## clean Ru(0001), (tert-butylimido)tris(dimethylamido)tantalum adsorbed on a full inhibitor layer of aniline (bound by aniline → C6H6N* + ½ H2; 1.9 per nm²), slab cell with a surface area of 1.57 nm²
optB88-vdW//r2SCAN+rVV10 results
remark: not checked against measurements
molecular E_ads, negative for exothermic adsorption: -1.27 eV

## bare W(110), (cyclopentadienyl)trimethoxohafnium adsorbed on a full inhibitor layer of aniline (bound by aniline → C6H6N* + ½ H2; 2.0 per nm²), less one molecule per cell,, 1.48 nm² cell
rev-vdW-DF2//r2SCAN+rVV10 results
remark: not checked against measurements
molecular E_ads, negative for exothermic adsorption: -2.54 eV